Simulation summary

rutile TiO2 with 4 Ti replaced by In and 4 by Sb in a supercell of 8 formula units, most stable configuration found, fully relaxed, P-421m symmetry, ideal rutile axes, a ≤ b | DFT (LDA) (remark: the same calculation in r2SCAN+rVV10 missed its lab check; the gap is narrow, which makes responses unsure; undoped rutile TiO2 comes out much too soft) | relative contribution of the soft mode to the lattice dielectric constant along a: 0.13 | b-axis soft-mode contribution normalized to the b-axis ionic dielectric constant: 0.13 | soft-mode fraction of the ionic dielectric constant along c: 0.14
NaCl-type ZnO, stress-free, space group Fm-3m, pseudocubic axes a ≤ b ≤ c | DFT-PBEsol (remark: the same calculation in r2SCAN+rVV10 missed its lab check; the relaxation didn't fully converge; the gap is narrow, which makes responses unsure) | relative contribution of the soft mode to the lattice dielectric constant along a: 1 | b-axis soft-mode contribution normalized to the b-axis ionic dielectric constant: 1 | soft-mode fraction of the ionic dielectric constant along c: 1